Calculated properties

orthorhombic LaFeO3 (space group Pnma) was studied in r2SCAN+U with spin-orbit coupling, where its θ_cant equals 0.42 degrees and its canting-induced net magnetic moment per magnetic atom equals 0.034 μB. Within r2SCAN+U with spin-orbit coupling, tetragonal FeSbO₄ (space group I4₁md) is found to have a θ_cant of 0.00 degrees and a canting-induced net magnetic moment per magnetic atom of 0.000 μB.